Compound	Space group	Method	Result
Sc$_{2}$PbC MAX phase	-	r2SCAN+rVV10	width of the hyperbolic energy window 0.46 eV; CIELAB chroma 12; perceptual lightness L* 78; a* (redness/greenness) -4; b* component in CIE L*a*b* color space 12; minimum principal-axis plasma energy ħω_p,min 1.58 eV
PtInAl	R-3m	r²SCAN	width of the hyperbolic energy window 0.00 eV; CIELAB chroma 40; perceptual lightness L* 89; a* (redness/greenness) -4; b* component in CIE L*a*b* color space 40; minimum principal-axis plasma energy ħω_p,min 7.62 eV
SrGe$_{3}$	Pm-3m, no. 221	r²SCAN	width of the hyperbolic energy window 0.00 eV; CIELAB chroma 2; perceptual lightness L* 93; a* (redness/greenness) -1; b* component in CIE L*a*b* color space 1; minimum principal-axis plasma energy ħω_p,min 4.83 eV
Pt$_{5}$CdAs	P4/mmm, no. 123	r2SCAN+rVV10	width of the hyperbolic energy window 0.00 eV; CIELAB chroma 4; perceptual lightness L* 85; a* (redness/greenness) -1; b* component in CIE L*a*b* color space 3; minimum principal-axis plasma energy ħω_p,min 4.47 eV
YPd$_{2}$Si$_{2}$	I4/mmm, no. 139	r²SCAN	width of the hyperbolic energy window 0.00 eV; CIELAB chroma 12; perceptual lightness L* 77; a* (redness/greenness) 3; b* component in CIE L*a*b* color space 12; minimum principal-axis plasma energy ħω_p,min 4.74 eV
half-Heusler ScPtSn	-	r²SCAN	width of the hyperbolic energy window 0.00 eV; CIELAB chroma 12; perceptual lightness L* 70; a* (redness/greenness) -10; b* component in CIE L*a*b* color space -6; minimum principal-axis plasma energy ħω_p,min 4.30 eV
Ag2IrI6	R-3	r2SCAN+rVV10	width of the hyperbolic energy window 0.00 eV; CIELAB chroma 4; perceptual lightness L* 57; a* (redness/greenness) -1; b* component in CIE L*a*b* color space 3; minimum principal-axis plasma energy ħω_p,min 1.35 eV
TiCuSi	Pnma	r2SCAN+rVV10	width of the hyperbolic energy window 0.00 eV; CIELAB chroma 3; perceptual lightness L* 75; a* (redness/greenness) 0.00; b* component in CIE L*a*b* color space 3; minimum principal-axis plasma energy ħω_p,min 2.35 eV
LiMg$_{2}$Ru	Fm-3m, no. 225	r²SCAN	width of the hyperbolic energy window 0.00 eV; CIELAB chroma 6; perceptual lightness L* 78; a* (redness/greenness) 6; b* component in CIE L*a*b* color space 1; minimum principal-axis plasma energy ħω_p,min 4.55 eV
CaPd$_{2}$Be$_{2}$	I4/mmm, no. 139	r²SCAN	width of the hyperbolic energy window 0.00 eV; CIELAB chroma 17; perceptual lightness L* 87; a* (redness/greenness) -3; b* component in CIE L*a*b* color space 16; minimum principal-axis plasma energy ħω_p,min 3.56 eV
MoNiP$_{8}$	P-31c, no. 163	r²SCAN	width of the hyperbolic energy window 0.00 eV; CIELAB chroma 2; perceptual lightness L* 76; a* (redness/greenness) 1; b* component in CIE L*a*b* color space 1; solar absorptance α$_{s}$ (flat surface) 48 %
Hf$_{2}$CuGaSb$_{2}$	P-4m2, no. 115	r2SCAN+rVV10	width of the hyperbolic energy window 0.00 eV; CIELAB chroma 12; perceptual lightness L* 79; a* (redness/greenness) -1; b* component in CIE L*a*b* color space 12; minimum principal-axis plasma energy ħω_p,min 2.90 eV
Cu$_{2}$IrO$_{3}$	C2/m, no. 12	r²SCAN	width of the hyperbolic energy window 0.00 eV; CIELAB chroma 9; perceptual lightness L* 55; a* (redness/greenness) 3; b* component in CIE L*a*b* color space -8; minimum principal-axis plasma energy ħω_p,min 1.09 eV
HfBF	P-3m1, no. 164	r2SCAN+rVV10	width of the hyperbolic energy window 0.87 eV; CIELAB chroma 20; perceptual lightness L* 65; a* (redness/greenness) 19; b* component in CIE L*a*b* color space 5; minimum principal-axis plasma energy ħω_p,min 0.09 eV
BaPd$_{2}$InSn	P4/nmm, no. 129	r²SCAN	width of the hyperbolic energy window 0.00 eV; CIELAB chroma 25; perceptual lightness L* 84; a* (redness/greenness) -6; b* component in CIE L*a*b* color space 25; minimum principal-axis plasma energy ħω_p,min 3.53 eV
MgPtP	F-43m, no. 216	r²SCAN	width of the hyperbolic energy window 0.00 eV; CIELAB chroma 17; perceptual lightness L* 62; a* (redness/greenness) 14; b* component in CIE L*a*b* color space 8; minimum principal-axis plasma energy ħω_p,min 5.89 eV